Computed values

Crystal	Space group	Theory	Remark	Result
C$_{3}$Ge$_{2}$Si	Imm2, No. 44	PET-MAD-S 1.6 (machine-learned potential)	-	shear modulus (Hill average) 138.6 GPa; Young's modulus (Hill average) 327.5 GPa; Poisson's ratio (Hill average) 0.182; longitudinal speed of sound in a polycrystal 8.476 km/s; transverse speed of sound in a polycrystal 5.286 km/s; elastic Debye temperature 764.2 K
TiTa$_{4}$N$_{5}$	P$\bar{6}$m2, No. 187	SevenNet-l3i5 (machine-learned potential)	-	shear modulus (Hill average) 181.3 GPa; Young's modulus (Hill average) 456.5 GPa; elastic constant C11 551.0 GPa; elastic constant C12 229.9 GPa; elastic constant C13 125.9 GPa; elastic constant C33 779.3 GPa
HgCdMg$_{2}$Se$_{4}$	I$\bar{4}$2m, No. 121	PET-OMat-S (machine-learned potential)	-	shear modulus (Hill average) 15.34 GPa; Young's modulus (Hill average) 41.21 GPa; elastic constant C11 57.21 GPa; elastic constant C12 37.90 GPa; elastic constant C13 37.89 GPa; elastic constant C33 53.37 GPa
Al$_{4}$AsSb$_{3}$	Pmm2, No. 25	PET-OMat-S (machine-learned potential)	-	shear modulus (Hill average) 30.23 GPa; Young's modulus (Hill average) 76.05 GPa; Poisson's ratio (Hill average) 0.258; Vickers hardness (empirical estimate) 4.564 GPa; longitudinal speed of sound in a polycrystal 4.811 km/s; transverse speed of sound in a polycrystal 2.748 km/s
Li$_{2}$CaBaP$_{2}$	P$\bar{3}$m1, No. 164	PET-MAD-S 1.6 (machine-learned potential)	-	shear modulus (Hill average) 31.61 GPa; Young's modulus (Hill average) 77.05 GPa; elastic constant C11 97.16 GPa; elastic constant C12 17.02 GPa; elastic constant C13 32.35 GPa; elastic constant C33 58.67 GPa
AlZn$_{2}$Cu	Pmmn, No. 59	PET-OMAD-S (machine-learned potential)	doubtful: it relaxed to a cell whose proportions differ from the given one's by over 8%	shear modulus (Hill average) 27.80 GPa; Young's modulus (Hill average) 76.00 GPa; Poisson's ratio (Hill average) 0.367; longitudinal speed of sound in a polycrystal 4.402 km/s; transverse speed of sound in a polycrystal 2.018 km/s; elastic Debye temperature 284.7 K
Ag3CuAl4	P4/mmm	PET-OMAD-S (machine-learned potential)	-	shear modulus (Hill average) 24.04 GPa; Young's modulus (Hill average) 67.11 GPa; elastic constant C11 173.8 GPa; elastic constant C12 77.32 GPa; elastic constant C13 80.69 GPa; elastic constant C33 144.2 GPa
InBi$_{2}$Te$_{4}$Cl	C2/m, No. 12	PBEsol	-	shear modulus (Hill average) 11.77 GPa; Young's modulus (Hill average) 30.25 GPa; highest zone-centre vibration of the computed cell 173.1 cm⁻¹; Poisson's ratio (Hill average) 0.284; longitudinal speed of sound in a polycrystal 2.360 km/s; transverse speed of sound in a polycrystal 1.295 km/s